DFT results

[HSE06 hybrid DFT] AlB2-type MgB2 (P6/mmm): electronic density of states near the Fermi level (within about 0.4 eV) = 0.180 states/eV per atom
[HSE06 hybrid DFT] barium tantalum sulfide (BaTa2S6) (P-31m, trigonal): cell volume per atom = 26.6 Å^3/atom
[HISS] lead mercury sulfide (Pb3HgS4) (P4/mmm, tetragonal): cell volume per atom = 25.1 Å^3/atom
[GGA-PBEsol] FePt2Sb (I4/mmm): longitudinal sound speed in the polycrystalline material = 4.038 km s⁻¹, vt (polycrystal) = 1.814 km s⁻¹, Debye temperature from elastic constants = 243.7 K
[r²SCAN+rVV10] copper vanadium oxide (CuV2O4) (Fd-3m, cubic) (remark: not the ground state): enthalpy of formation = -2.20 eV/atom
[HSE06 hybrid DFT] Hf-Nb-Mo compound HfNb2Mo (P4/mmm, tetragonal): B0 = 164 GPa
[OFR2] MgIn2GeN4 (I-42m, tetragonal): hole effective mass (harmonic mean over directions) = 0.266 m_e
[SevenNet-0 (machine-learned potential)] Ti-Cu-Al compound TiCu2Al (P6_3/mmc, hexagonal) (remark: without LO-TO splitting): highest optical phonon frequency at Γ = 321 1/cm
[GGA-PBEsol] ScIn3GaN5 (R3m), -0.75% biaxial strain in the (0001) plane: lowest ω_opt(Γ) (< 0 if imaginary) = 49.02 1/cm
[rev-vdW-DF2] molybdenum gallium silicide (Mo6GaSi) (Pm-3, cubic): enthalpy of formation = -0.24 eV/atom
[GGA-PBEsol] Li-Nb-Os-Sn compound LiNbOsSn (F-43m, cubic): VRH Poisson's ratio = 0.306, longitudinal sound speed in the polycrystalline material = 5.149 km s⁻¹, vt (polycrystal) = 2.722 km s⁻¹, Debye temperature from elastic constants = 362.8 K
[BLYP] VTa3CN3 (P3m1): electronic density of states near the Fermi level (within about 0.2 eV) = 0.417 states/eV per atom
[HSE06 hybrid DFT] Sr2LaFe2RuO9 (P-3m1, trigonal) (remark: doubtful): computed bandgap energy = 1.05 eV
[r2SCAN meta-GGA] Al8P4As3Sb (P3m1): computed lowest direct bandgap = 0.946 eV
[HSEsol] Rb2NbSeCl5 (I4mm, tetragonal): computed lowest direct bandgap = 2.531 eV
[GGA-PBEsol] Fe-Mn-Al compound Fe2Mn2Al (R-3m, rhombohedral): cell volume per atom = 11.0 Å^3/atom